formula & symmetry & theory & result \\
\hline
Ca(OH)Br & P6$_{3}$mc & DFT (r2SCAN) & mean Bader charge on calcium atoms 1.61 e; mean Bader charge on oxygen atoms -1.38 e; mean Bader charge on hydrogen atoms 0.57 e; mean Bader charge on bromine atoms -0.79 e \\
ordered Sr$_{0.75}$Ca$_{0.25}$I$_{2}$ & R-3m & r2SCAN+rVV10 & mean Bader charge on strontium atoms 1.54 e; mean Bader charge on calcium atoms 1.53 e; mean Bader charge on iodine atoms -0.77 e \\
Pt$_{3}$CuSn & C2/c & DFT (r2SCAN) & mean Bader charge on platinum atoms -0.50 e; mean Bader charge on copper atoms 0.37 e; mean Bader charge on tin atoms 1.14 e \\
C14H16O2 & P21 & r2SCAN+rVV10 & mean Bader charge on carbon atoms 0.12 e; mean Bader charge on hydrogen atoms 0.04 e; mean Bader charge on oxygen atoms -1.15 e \\
Sc$_{4}$Ir$_{2}$PdZn & R-3m & DFT (r2SCAN) & mean Bader charge on scandium atoms 1.59 e; mean Bader charge on iridium atoms -2.24 e; mean Bader charge on palladium atoms -1.27 e; mean Bader charge on zinc atoms -0.62 e \\
Ti$_{2}$Ta$_{3}$Ru & P6$_{3}$/mmc & DFT (r2SCAN) & mean Bader charge on titanium atoms 1.23 e; mean Bader charge on tantalum atoms -0.17 e; mean Bader charge on ruthenium atoms -1.96 e \\
Cr$_{3}$Ga & Fm-3m & DFT (r2SCAN) & mean Bader charge on chromium atoms 0.20 e; mean Bader charge on gallium atoms -0.61 e \\
rutile MgF2 & P42/mnm & DFT (r2SCAN) & mean Bader charge on magnesium atoms 1.80 e; mean Bader charge on fluorine atoms -0.90 e \\